DFT results

Crystal, Symmetry, experiment, Functional, Longitudinal acoustic velocity (polycrystalline average) [km s⁻¹], Polycrystalline transverse sound velocity [km s⁻¹], Debye temperature derived from elastic moduli [K]
W (wolfram), -, "longitudinal speed of sound 5320 m/s (293 K), transverse speed of sound 2840 m/s, or 2.84 km/s (bcc), Debye temperature 383 K (calorimetric, low-temperature limit)", PET-OMAD-S (machine-learned potential), 4.829, 2.473, 329.4
zinc-blende CdSe, F-43m, "CdSe (P63mc): longitudinal speed of sound 3.86 km/s (300 K), transverse speed of sound 1.59 km/s, Debye temperature 180 K", r2SCAN, 3.629, 1.666, 182.4
CaO (calcia), -, "longitudinal speed of sound 8.118 km/s (rock salt, 298 K, Hill average of single-crystal constants, ultrasonic pulse), transverse speed of sound 4.92 km/s (298 K), Debye temperature 674.9 K (rock salt, single crystal, 298 K, from elastic constants, Hill average from single-crystal constants)", MACE-MPA-0+D3(BJ) (machine-learned potential), 8.020, 4.831, 664.8
cubic IrNbSi, #216, -, r2SCAN, 5.845, 3.039, 391.5
galena (lead sulphide), -, "longitudinal speed of sound 3450 m/s (300 K, ultrasonic pulse-echo), transverse speed of sound 1910 m/s (NaCl type), Debye temperature 229 K (rock salt, 300 K)", PBEsol, 3.671, 2.068, 232.2